Task: estimate the binary-encounter-Bethe (BEB) theory on G0W0 levels//ωB97X-D3(BJ) result for gaseous RuO2F (name: fluorodioxoruthenium) (remark: not checked against measurements).
Answer: total electron-impact ionization cross section at 100 eV 8.71 Å², total electron-impact ionization cross section at 200 eV 7.70 Å², total electron-impact ionization cross section at 500 eV 4.95 Å² and total electron-impact ionization cross section at 1000 eV 3.12 Å²

Q: What does binary-encounter-Bethe (BEB) theory on Hartree-Fock orbitals with an ωB97M-V threshold give for gaseous WOCl4(py) (name: tetrachlorooxo(pyridine)tungsten) (remark: not checked against measurements)?
A: The total electron-impact ionization cross section at 100 eV is 27.2 Å², the total electron-impact ionization cross section at 200 eV is 21.8 Å², the total electron-impact ionization cross section at 500 eV is 12.9 Å² and the total electron-impact ionization cross section at 1000 eV is 7.85 Å².

Task: estimate the binary-encounter-Bethe (BEB) theory on G0W0 levels//ωB97X-D3(BJ) result for gaseous B(GeH3)Cl2 (name: dichloro(germyl)borane) (remark: not checked against measurements).
Answer: total electron-impact ionization cross section at 100 eV 12.5 Å², total electron-impact ionization cross section at 200 eV 9.41 Å², total electron-impact ionization cross section at 500 eV 5.30 Å² and total electron-impact ionization cross section at 1000 eV 3.15 Å²

Task: estimate the binary-encounter-Bethe (BEB) theory on G0W0 levels//ωB97X-D3(BJ) result for gaseous MoO2(OH)2 (name: dihydroxodioxomolybdenum) (remark: not checked against measurements).
Answer: total electron-impact ionization cross section at 100 eV 11.3 Å², total electron-impact ionization cross section at 200 eV 9.77 Å², total electron-impact ionization cross section at 500 eV 6.14 Å² and total electron-impact ionization cross section at 1000 eV 3.83 Å²

Task: estimate the binary-encounter-Bethe (BEB) theory on G0W0 levels//ωB97X-D3(BJ) result for gaseous iPrOH (name: isopropanol) (remark: not checked against measurements).
Answer: total electron-impact ionization cross section at 100 eV 10.5 Å², total electron-impact ionization cross section at 200 eV 8.46 Å², total electron-impact ionization cross section at 500 eV 5.03 Å² and total electron-impact ionization cross section at 1000 eV 3.06 Å²